When the aqueous cleavage of the Si-H bond of Si-H at a corner of a ten-atom cage cut from silicon and capped with H, as on a (111) face (a cluster model of silicon) by water (helped by H3PO4) (3 additional explicit water molecules, 1 M etchant, associative mechanism) is calculated with ωB97M-V/SMD//B3LYP-D4 (remark: this method missed its lab check), the ΔEel(separated reactants → reactant complex) is -33.0 kJ/mol, the electronic energy of TS1 (Si–O bond formation and H transfer) relative to the separated reactants is 101.1 kJ/mol, the ΔEel(separated reactants → intermediate adduct) is 103.6 kJ/mol, the electronic energy of the second transition state relative to the separated reactants (Si-H breaks and 2 H transfers) is 113.0 kJ/mol and the ΔEel(separated reactants → product complex) is -47.2 kJ/mol. We ran ωB97M-V/SMD//B3LYP-D4 on the aqueous oxidation of the Si-H bond of Si-H at a corner of a ten-atom cage cut from silicon and capped with H, as on a (111) face (a cluster model of silicon) by ClO⁻ (multistep oxidation in 1 M etchant with 3 extra explicit solvent waters) (remark: this method missed its lab check) and found that its ΔEel(separated reactants → reactant complex) is -37.6 kJ/mol, its electronic energy of TS1 (Si–O bond formation) relative to the isolated reactants is -11.6 kJ/mol, its ΔEel(separated reactants → intermediate adduct) is -21.2 kJ/mol, its electronic energy of the second transition state relative to the separated reactants (H-O forms, Si-H breaks and O-Cl breaks) is 33.4 kJ/mol and its ΔEel(separated reactants → product complex) is -440.8 kJ/mol.